{"compound": "Nb7B6C3", "space_group": "Cmmm", "method": "r²SCAN+rVV10", "work of adhesion to Zn(0001) by r2SCAN+rVV10 [J/m²]": 1.77, "wetting ratio with Zn(0001) by r2SCAN+rVV10": 1.485}
{"compound": "Cu3Ga", "space_group": "P63/mmc", "method": "r²SCAN+rVV10", "work of adhesion to Zn(0001) by r2SCAN+rVV10 [J/m²]": 2.16, "energy of the interface with Zn(0001) by r2SCAN+rVV10 [J/m²]": 0.13, "wetting ratio with Zn(0001) by r2SCAN+rVV10": 1.816}
{"compound": "V6Ga2H", "space_group": "P-4m2", "system": "partner: Zn(0001)", "method": "r²SCAN+rVV10", "work of adhesion to Zn(0001) by r2SCAN+rVV10 [J/m²]": 3.00}
{"compound": "α-chromia", "method": "r²SCAN+rVV10", "work of adhesion to Zn(0001) by r2SCAN+rVV10 [J/m²]": 1.12, "energy of the interface with Zn(0001) by r2SCAN+rVV10 [J/m²]": 1.36, "wetting ratio with Zn(0001) by r2SCAN+rVV10": 0.945}